| Compound | Symmetry | Theory | Result |
|---|---|---|---|
| Fe3Ir4Ga | P-3m1, no. 164 | r2SCAN meta-GGA | volume per atom 13.5 Å³ per atom |
| LiSrAlAs2 | I-4m2, no. 119 | HSE06 hybrid DFT | calculated lowest direct bandgap 1.54 eV |